Computed values

LiCr2InF8 (I422) | CHGNet 0.3.0 (machine-learned potential) | average volume per atom 12.4 A^3/atom
SnTiPb2O6 (Pmm2), +0.5% isotropic strain within the (010) plane | DFT-PBE | average volume per atom 13.9 A^3/atom